Computed values

We ran DFT-r2SCAN on substitutional Be on the Si site at the 90° Shockley partial dislocation in Si (space group No. 227) (Burgers vector 1/6⟨112⟩, line along ⟨110⟩, glide plane (111), core structure: glide set, with the double-period reconstruction, one defect per 15.4 Å of line) and found that its Be nearest-neighbour distance at the dislocation core (q = -1) is 2.25 Å, its Löwdin atomic charge of Be at the dislocation core (defect charge state -1) is 1.34 e, its Hirshfeld magnetic moment of Be at the dislocation core in charge state -1 is 0.12 μB, its lowest-energy site to core center distance (q = -1) is 0.9 Å and its excess Voronoi volume of its most stable site in the clean dislocation core, for charge state -1 is 2.3 %.